With HSE06+D3(BJ)//r2SCAN+rVV10, we obtain for a Mo cluster of 4 atoms on the Si(111) surface, each top Si site bearing a single CH3 (unreacted with the surface) (remark: the same calculation in r2SCAN+rVV10 missed its lab check; may include a change of the surface itself; rests on an intact structure that is metastable against reacting with the surface) an energy of the heaped or upright form less the flat-lying form of -0.21 eV.
With B2GP-PLYP-D3(BJ)//ωB97X-D3(BJ), we obtain for the gas-phase ion-pair formation e⁻ + SnCl(NMe2) → SnCl⁺ + NMe2⁻ + e⁻ (remark: not checked against measurements) a thermochemical threshold energy at 0 K of 9.53 eV.
Calculations on the gas-phase dissociation acnac⁻ → CH3NCCHC(O)CH3⁻ + CH3 (parent molecule: the neutral radical of the 4-methylamino-3-penten-2-onato ligand) with ωB97M-V//ωB97X-D3(BJ) (remark: not checked against measurements) yield a dissociation energy at 0 K of 3.63 eV.
Calculations on the (Hf(Si)–V(O)) defect complex in low quartz (SiO2) (net spin 0 μB at charge +2 and 1 μB at charge +1, in a metastable form at charge +1) with DD-r2SCAN (remark: it has rearranged away from the named sites; one charge is never the lowest (negative U); an unsure charge correction; one vibration describes it poorly; such values missed their lab check) yield a Huang Rhys factor (charge +2, from the geometry of charge +1) of 63, an effective phonon energy (charge +2, along the +2/+1 configuration coordinate) of 19 meV, a Huang Rhys factor (charge +1, from the geometry of charge +2) of 110, an effective phonon energy (charge +1, along the +2/+1 configuration coordinate) of 18 meV and an emission width at 0 K (hole capture at charge +1) of 0.48 eV.
Calculations on the tetragonal (P42/nmc) phase of Hf0.5Zr0.5O2 doped with Ga on 6.25% of cation sites, with 1.56% of the O sites vacant for charge compensation (stress-free, one quasi-random Hf15Zr15Ga2O63 cell) with r2SCAN+rVV10 yield an effective coordination number of Ga of 4.0, a mean bond length of Ga of 1.891 Å, an effective coordination number of Hf of 6.4, a mean bond length of Hf of 2.126 Å, an effective coordination number of Zr of 6.6 and a mean bond length of Zr of 2.149 Å.
Calculations on the etch step PF3(g) → F (on 1 In and 1 Zn) + PF2 (on 1 O) (PF3 breaking its P-F bond) on pristine amorphous InGaZnO4 (1.16 nm² cell) with r2SCAN+rVV10 (remark: one patch of a glass that a learned potential made) yield a highest occupied level of the slab (before the step, relative to vacuum) of -7.24 eV, a lowest unoccupied level of the slab (before the step, relative to vacuum) of -5.32 eV and a change in the cell's outward dipole (at the transition state, from the surface before the step) of 0.06 e Å.
Calculations on the jump of one host Si atom into a neighboring Si vacancy in PdSi (space group Pnma) (3.61 Å jump with fractional vector 0.15, -0.5, -0.5) with RPBE + a wind-force scattering model (remark: the same calculation in r2SCAN missed its lab check; its sign is often wrong in transition metals) yield an electron-wind coefficient K, the wind's effective charge times the resistivity (negative if pushed along the electron flow) (current along the jump) of -127 μΩ cm.
With r2SCAN on HSE06 geometries, we obtain for the P(Al) defect in α-Al2O3 (space group R-3c, No. 167) (charge +1, spin 1/2, about C3 symmetry, nucleus: O with 4 Al at 1.85 to 1.97 Å, 4.88 Å from the atom with the most spin, mean of 3 alike) (remark: this charge is never the stable one) a quadrupole coupling eQVzz/h of ¹⁷O of 2.44 MHz and a net spin on the atom (in its Voronoi cell) of 0.006 electrons.